DFT results

We ran r²SCAN+rVV10 on MgCp2 adsorbed on Si(100)-(2×1), with one OH and one H on each dimer, and every OH on the same side of the row (coverage 0.85 per nm², intact) and found that its net atoms-in-molecules (Bader) charge on the adsorbate is 0.06 e and its adsorption-induced change in vacuum level, ΔE_vac is 0.51 eV.

When the reaction OH* + PhSH → SPh* + H2O (PhSH = benzenethiol) on amorphous SiO2 with 4.1×10¹⁴ OH/cm² (1.45 nm² supercell, gas pressure 10 Pa) is calculated with transition-state theory on r²SCAN+rVV10 (remark: this method missed its lab check on sticking probabilities; one patch of a glass that a learned potential made; the slab has a lower form), the E_a(from adsorbed state, 250 °C) in the Arrhenius rate law is 1.80 eV, the base-10 logarithm of the Arrhenius A factor for reaction from the adsorbed precursor state in s⁻¹ at 250 °C is 11.1, the common logarithm of the forward reaction rate coefficient (per second, from the adsorbed state) at 250 °C is -6.3, the base-10 logarithm of the reverse rate coefficient in s⁻¹ at 250 °C is 1.8 and the log10 γ (γ = reaction probability per collision) at 250 °C is -15.8.

When the gas-phase oxidative addition Mo(CH2CHCH2)Cp(CO) + SiH2Cl2 → MoH(CH2CHCH2)(SiHCl2)Cp(CO) is calculated with PBE0-D3(BJ)//ωB97X-D3(BJ) (remark: the same calculation in ωB97M-V missed its lab check on activation energies), the relative enthalpy ΔH of the singlet TS in step 2 of 2 at 298 K (separated reactants as zero) is -1.1 kJ mol⁻¹.

We ran LAK on r²SCAN geometries on a Ga atom (bonded to 4 O; 2.60 Å from the defect) at interstitial H (charge -1; as a hydroxyl; nearest metals In at 2.6 Å, Ga at 2.6 Å, Ga at 3.1 Å, In at 3.3 Å and Ga at 3.4 Å) in low-density a-InGaZnO4 (ρ = 5.53 g/cm³) (remark: such values missed their lab check; a learned potential made the glass; metals trap two of the electrons, and in HSE06 such forms are almost never as stable as charge +1) and found that its gallium-71 quadrupolar coupling C_Q is -21.2 MHz.

When the reaction C6H11O* + H2 → C6H12O + H* at a full inhibitor layer of 3-hexyne (bound by hexyne + H* → C6H11*; 3.0 per nm²) on hydroxylated m-ZrO2(-111), bridging OH coverage 4.5 nm⁻² (1.33 nm² of surface per supercell) is calculated with ωB97M-V//r²SCAN+rVV10 (remark: r2SCAN+rVV10 missed its lab check on layers' densities and losses; a higher saddle may lie on the way), the barrier height measured from the adsorbed state is 1.47 eV and the transition-state energy referenced to the reactants at infinite separation is 1.38 eV.

When Bi incorporated on the Ta sublattice in B-Ta2O5 is calculated with DFT (r2SCAN), the nearest-neighbour Bi–O distance, charge state -2 is 2.13 angstrom and the distance of the Bi atom from the lattice site, charge -2 is 0.13 angstrom.

When the reaction Br* + H* → HBr(g) (recombinative desorption) at two bonded surface atoms (Ge-Br and Ge-H) on otherwise hydrogen-covered silicon (110) surface (slab model with a 1.25 nm² lateral cell) is calculated with r²SCAN+rVV10, the d(Br–H) at the TS (bond formed) is 1.49 angstrom, the transition-state interatomic distance of the Ge–H bond broken in the reaction is 2.32 angstrom, the transition-state interatomic distance of the Ge–Br bond broken in the reaction is 2.88 angstrom and the lower bound on ν‡ (imaginary mode, absolute value) is 55 cm-1.

We ran r²SCAN-D4//ωB97X-D3(BJ) on the reaction MoCl3Br2(g) + e⁻ → MoCl3Br⁺(g) + Br⁻(g) + e⁻ (remark: not checked against measurements) and found that its thermochemical threshold E_th(0 K) is 6.64 eV.

We ran r²SCAN+rVV10 on the reaction Hf(NMe2)4 → C8H23HfN4* + H* (by C-H scission; Hf(NMe2)4 = tetrakis(dimethylamido)hafnium) at a full inhibitor layer of 1,3-dimethylimidazol-2-ylidene (bound by IMe → C5H7N2* + ½ H2; 3.8 per nm²) on bare Ru(0001) surface (1.57 nm² of surface per supercell) (remark: not checked against measurements; a higher saddle may lie on the way) and found that its transition-state energy referenced to the reactants at infinite separation is 2.26 eV, its barrier height measured from the adsorbed state is 3.00 eV and its shift of the transition-state energy by the inhibitor, inhibited less uninhibited surface, each at its best site is 5.84 eV.

When Si on O's site in α-Ga2O3 (R-3c) is calculated with DD-RSH-CAM (remark: an unsure finite-size correction; the host's gap may be too wide), the (6+/4+) defect level above the top of the valence band is 3.61 eV and the (6+/4+) defect level below the bottom of the conduction band is 2.30 eV.

When N on O's site in amorphous In-Zn oxide (In:Zn = 1:1) (at an O site originally bonded to Zn at 1.96 Å, In at 2.09 Å, In at 2.14 Å, Zn at 2.22 Å) is calculated with hybrid DFT (HSE06) (remark: a learned potential made the glass; not checked against measurements, and a related check on crystals missed; the RPA puts such levels lower in energy; one site in one model; includes a lasting rearrangement of the glass), the (+/-) defect level below the bottom of the conduction band is 0.22 eV.

We ran harmonic transition-state theory on r²SCAN+rVV10//rev-vdW-DF2 on Ta(CH3)3Cl2_ads → Ta(CH3)3Cl_ads + Cl_ads on silicon-terminated TaSi2(10-12) (remark: the same calculation in rev-vdW-DF2 missed its lab check on barriers) and found that its log10(k_1/s⁻¹), forward step, T = 200 °C is 10.5, its log10(k_1/s⁻¹), forward step, T = 300 °C is 11.0, its log10(k_1/s⁻¹), forward step, T = 400 °C is 11.3, its log10 of the reverse reaction rate per site in s⁻¹ at unit coverages and 300 °C is 6.5 and its log10 of the reaction probability per incident gas molecule at 300 °C is -0.4.

When a free-standing 0.44 nm thick (101) film of Al3Ti (I4/mmm) (D022 structure, 5 atomic layers, both faces Al-terminated and cut 0.87 Å above the next Al layer) is calculated with PBEsol on rescaled r²SCAN geometries (remark: functionals differ widely on its moments), the max. site magnetic moment is 0.00 μ_B.

We ran DFT-PBEsol on Mn-doped, O-deficient tetragonal ZrO2 (P42/nmc) with Mn on 6.25% of cation sites and compensating vacancies on 3.12% of O sites (stress-free, Zr30Mn2O62 SQS supercell, one configuration) (remark: not checked against measurements) and found that its shortest pseudocubic lattice parameter is 5.072 angstrom, its pseudocubic lattice parameter b_pc, with a_pc ≤ b_pc ≤ c_pc is 5.074 angstrom and its longest edge of the pseudocubic cell is 5.153 angstrom.

When the reaction Al(N(CH3)2)2(acac)* → Al(N(CH3)2)(acac)* + N(CH3)2* on Al-terminated RuAl(100) (acac: acetylacetonate) is calculated with RPBE//rev-vdW-DF2 (remark: this method puts whole depositions too far uphill), the ΔE_rxn (species adsorbed separately) is -0.08 eV.

When the Σ65 (11 3 0)[001] symmetric tilt grain boundary in bcc W is calculated with r²SCAN + Landauer transport (remark: this method missed its lab check), the RA is 0.944 fΩ m², the 1 − T̄ (T̄ = mean electron transmission probability) is 45.2 % and the Landauer conductance per unit area is 0.4791 ×10¹⁵ S/m².

We ran HISS on Ta incorporated on the Si sublattice in β-Si3N4 (net magnetization 1 μB (q = 0), 0 μB (q = -1)) (remark: the spin is unsure; a lower electronic state was found; such barriers missed their lab check, and real ones can be far lower) and found that its electron capture barrier E_b (classical, CCD, initial charge state q = 0) is 0.18 eV and its Marcus electron-capture barrier, q = 0 is 0.05 eV.

When Mo incorporated on the Hf sublattice in monoclinic HfO2 (net magnetization 1 μB (q = +1), 2 μB (q = 0)) is calculated with r²SCAN + one-dimensional multiphonon theory with HSE06 coupling (remark: other routes probably dominate; such values missed their lab check badly, and real capture can be far faster), the electron capture cross-section σ_n at 300 K via direct multiphonon emission, defect charge q = +1 before capture is 5.7e-21 cm².

When a Ga atom (bonded to 4 O; 3.76 Å from the defect) at interstitial H (charge -1; as a hydroxyl; nearest metals In at 2.5 Å, In at 2.6 Å, In at 2.6 Å, Ga at 2.9 Å and In at 3.0 Å) in non-crystalline In–Ga–Zn oxide with [In]:[Ga]:[Zn] = 1:2:1 is calculated with HSE06 on r²SCAN geometries (remark: such values missed their lab check; a learned potential made the glass; it may ionize in a larger cell; metals trap two of the electrons, and in HSE06 such forms are almost never as stable as charge +1; includes a lasting rearrangement of the glass), the gallium-71 quadrupolar coupling C_Q is -12.7 MHz.

When adsorbed NH2NH on Mo(110) with preadsorbed F at 10.7 atoms/nm² (slab area 1.12 × 10⁻¹⁴ cm² per cell) is calculated with rev-vdW-DF2 (remark: this method missed its lab check on clean surfaces; the layer has a lower arrangement that the search missed), the reaction energy of formation from gaseous NH3 and gaseous H2 is -0.37 eV and the change in adsorption energy relative to the clean surface (positive = weaker binding) is 0.02 eV.

We ran PBEsol ΔSCF on r²SCAN geometries on an O monovacancy complexed with a Si monovacancy in sinoite (Si2N2O) (charge -2, atom: Si with 3 N at 1.62 to 1.77 Å and 1 O at 1.67 Å, 3.0 Å from the defect) (remark: such values missed their lab check; the frozen core may make Si's shifts 10 to 20% too large) and found that its Si 2p core-electron binding energy shift (ΔCEBE) relative to the pristine lattice is -2.42 eV.

We ran r²SCAN+rVV10 on one triplet O2 molecule in hydrogenated amorphous carbon with 36 atomic percent hydrogen (simulated as C96H54) (saddle-point configuration at one amorphous cell's bottleneck, nearest atom 1.8 Å from the bottleneck center in the gas-free matrix, minimum penetrant–matrix distance O–H 1.86 Å) (remark: the glass is a bond-switching model; the search can miss sites where the gas takes an electron or reacts; another electronic state may be lower; a lower path may be missing) and found that its highest harmonic frequency from the guest-only partial Hessian is 1380 cm-1, its harmonic vibrational frequency of the guest's 2nd highest mode with the glass atoms frozen is 310 cm-1, its 3rd highest harmonic frequency from the guest-only partial Hessian is 280 cm-1, its 4th highest harmonic frequency of the guest (host atoms fixed) is 200 cm-1 and its 5th highest harmonic frequency of the guest (host atoms fixed) is 190 cm-1.

We ran r²SCAN-D4//ωB97X-D3(BJ) on the gas-phase dissociative electron attachment e⁻ + Hf(NEt2)4 → Hf(NEt2)3⁻ + NEt2 (remark: not checked against measurements) and found that its thermochemical threshold E_th(0 K) is 3.79 eV.

When gaseous IrCp(PF3)⁻ (doublet, anion of: (cyclopentadienyl)(trifluorophosphine)iridium) is calculated with ωB97X-D3(BJ), the zero-point energy correction is 2.532 eV.